{"formula": "AgNaI2", "sg": "P4/mmm", "xc": "r2SCAN+rVV10", "shear modulus of elasticity [GPa]": 12.3, "Young's modulus of elasticity [GPa]": 32.5}
{"formula": "InNb3Zr2", "sg": "P4/mmm", "xc": "DFT-r2SCAN", "shear modulus of elasticity [GPa]": 27, "Young's modulus of elasticity [GPa]": 74}
{"formula": "Sn4GaInK2", "sg": "Cc", "xc": "DFT-r2SCAN", "shear modulus of elasticity [GPa]": 27.7, "Young's modulus of elasticity [GPa]": 66}
{"formula": "La2Zn17", "sg": "R-3m", "xc": "DFT-r2SCAN", "shear modulus of elasticity [GPa]": 59, "Young's modulus of elasticity [GPa]": 145}
{"formula": "LiNi4O5", "sg": "C2/m", "xc": "DFT-r2SCAN", "shear modulus of elasticity [GPa]": 97, "Young's modulus of elasticity [GPa]": 250}
{"formula": "CuAgO2", "sg": "C2/m", "xc": "DFT-r2SCAN", "shear modulus of elasticity [GPa]": 18, "Young's modulus of elasticity [GPa]": 49}
{"formula": "Cr6AlSi2B6", "sg": "Cmmm", "xc": "DFT-PBEsol", "shear modulus of elasticity [GPa]": 171, "Young's modulus of elasticity [GPa]": 424}
{"formula": "tetragonal scheelite BiVO4", "sg": "I41/a", "xc": "DFT-r2SCAN", "shear modulus of elasticity [GPa]": 47, "Young's modulus of elasticity [GPa]": 126}
{"formula": "Ni2MgH4", "sg": "Cmcm", "xc": "DFT-PBEsol", "shear modulus of elasticity [GPa]": 28, "Young's modulus of elasticity [GPa]": 79}
{"formula": "AlCu2BTe4", "sg": "I-4", "xc": "DFT-r2SCAN", "shear modulus of elasticity [GPa]": 34, "Young's modulus of elasticity [GPa]": 87}
{"formula": "WFeN2", "sg": "P6_3/mmc", "xc": "DFT-r2SCAN", "shear modulus of elasticity [GPa]": 104, "Young's modulus of elasticity [GPa]": 279}
{"formula": "α-zinc phosphide", "sg": "P4_2/nmc", "xc": "DFT-r2SCAN", "shear modulus of elasticity [GPa]": 39, "Young's modulus of elasticity [GPa]": 100, "observed": "Young's modulus = 98 GPa (polycrystal, ultrasonic wave velocities)"}
{"formula": "TiPd2O6", "sg": "C2/m", "xc": "DFT-r2SCAN", "shear modulus of elasticity [GPa]": 54, "Young's modulus of elasticity [GPa]": 146}
{"formula": "Os4ScB4", "sg": "I4_1/acd", "xc": "DFT-PBEsol", "shear modulus of elasticity [GPa]": 124, "Young's modulus of elasticity [GPa]": 326}
{"formula": "Ba3Li2Te2F4", "sg": "I4/mmm", "xc": "DFT-r2SCAN", "shear modulus of elasticity [GPa]": 24, "Young's modulus of elasticity [GPa]": 61}
{"formula": "gallium vanadate (GaVO4)", "sg": "C222_1", "xc": "r2SCAN+D4", "shear modulus of elasticity [GPa]": 14, "Young's modulus of elasticity [GPa]": 24}